Calculations on the gas-phase dissociative ionization e⁻ + AlCl3(py) → AlCl3 + pyridine⁺ + 2 e⁻ (py: pyridine) with r2SCAN-D4//ωB97X-D3(BJ) (remark: not checked against measurements) yield a thermochemical onset at 0 K of 10.58 eV.
Calculations on the polar dissociation of an isolated Si(GeH3)F3 molecule to SiF3⁻ and GeH3⁺ by electron impact with PBE0-D3(BJ)//ωB97X-D3(BJ) (remark: not checked against measurements) yield a thermochemical onset at 0 K of 9.03 eV.